Computed values

Calculations on TiWCo₄ (space group F4̄3m) with PET-OMat-S (machine-learned potential) yield a lowest ω_opt(Γ) (< 0 if imaginary) of -82.48 cm⁻¹.